DFT results

1. gas-phase dissociative electron attachment e⁻ + Sn(OH)(acac) → Sn(acac)⁻ + OH, acac: acetylacetonato: r2SCAN-D4//ωB97X-D3(BJ) (remark: not checked against measurements; a ground state's spin is unsure) thermochemical threshold at 0 K 3.36 eV
2. MoI + I⁻ channel of DEA to gaseous MoI$_{2}$: PBE0-D3(BJ)//ωB97X-D3(BJ) (remark: not checked against measurements) thermochemical threshold at 0 K -0.39 eV
3. the gas-phase dissociative ionization e⁻ + AsCl2(SH) → AsCl(SH)⁺ + Cl + 2 e⁻: ωB97M-V//ωB97X-D3(BJ) (remark: not checked against measurements) thermochemical threshold at 0 K 11.08 eV
4. gas-phase ion-pair formation e⁻ + SeH(OMe) → SeH⁻ + OCH3⁺ (rearranged) + e⁻: CCSD(T)//ωB97X-D3(BJ) (remark: not checked against measurements) thermochemical threshold at 0 K 7.20 eV
5. gas-phase dissociative electron attachment e⁻ + MoEt → Mo⁻ + C2H5: ωB97M-V//ωB97X-D3(BJ) (remark: not checked against measurements) thermochemical threshold at 0 K 1.21 eV
6. the gas-phase dissociative ionization e⁻ + HNSi → SiN + H⁺ + 2 e⁻, parent molecule: iminosilylene: r2SCAN-D4//ωB97X-D3(BJ) (remark: not checked against measurements) thermochemical threshold at 0 K 18.81 eV
7. gas-phase dissociative electron attachment e⁻ + GaMe2(OiPr) → GaMe2⁻ + OiPr: ωB97M-V//ωB97X-D3(BJ) (remark: not checked against measurements) thermochemical threshold at 0 K 3.13 eV
8. the gas-phase ion-pair formation e⁻ + StBu → (CH3)2CS⁺ + CH3⁻ + e⁻, parent molecule: tert-butanethiyl radical: r2SCAN-D4//ωB97X-D3(BJ) (remark: not checked against measurements) thermochemical threshold at 0 K 9.63 eV
9. gas-phase electron-impact dissociative ionization AlCl(NH2)2 + e⁻ → Cl⁺ + Al(NH2)2 + 2e⁻: B2GP-PLYP-D3(BJ)//ωB97X-D3(BJ) (remark: not checked against measurements) thermochemical threshold at 0 K 18.08 eV
10. MoO⁺ + H + 2e⁻ channel in electron ionization of gaseous Mo(O)H: B2GP-PLYP-D3(BJ)//ωB97X-D3(BJ) (remark: not checked against measurements; a ground state's spin is unsure) thermochemical threshold at 0 K 10.32 eV
11. the gas-phase dissociative electron attachment e⁻ + SiH3(OiPr) → SiH3 + OiPr⁻: B2GP-PLYP-D3(BJ)//ωB97X-D3(BJ) (remark: not checked against measurements) thermochemical threshold at 0 K 2.99 eV
12. the gas-phase dissociative electron attachment e⁻ + AlCl2(hfac) → AlCl(hfac)⁻ + Cl, hfac: hexafluoroacetylacetonato: r2SCAN-D4//ωB97X-D3(BJ) (remark: not checked against measurements; a ground state's spin is unsure) thermochemical threshold at 0 K 2.50 eV
13. gas-phase dissociative ionization e⁻ + MoMeCl2 → MoCl2 + CH3⁺ + 2 e⁻: CCSD(T)//ωB97X-D3(BJ) (remark: not checked against measurements) thermochemical threshold at 0 K 12.26 eV
14. gas-phase DEA reaction e⁻ + B$_{2}$Cl$_{4}$ → BCl$_{2}$⁻ + BCl$_{2}$, parent molecule: diboron tetrachloride: PBE0-D3(BJ)//ωB97X-D3(BJ) (remark: not checked against measurements) thermochemical threshold at 0 K 3.01 eV
15. gas-phase dissociative ionization e⁻ + InMe(NMe2) → In(NMe2) + CH3⁺ + 2 e⁻: CCSD(T)//ωB97X-D3(BJ) (remark: not checked against measurements) thermochemical threshold at 0 K 10.56 eV
16. SiHBr$_{2}$⁺ + F + 2e⁻ channel in electron ionization of gaseous SiHFBr$_{2}$: B2GP-PLYP-D3(BJ)//ωB97X-D3(BJ) (remark: not checked against measurements) thermochemical threshold at 0 K 14.02 eV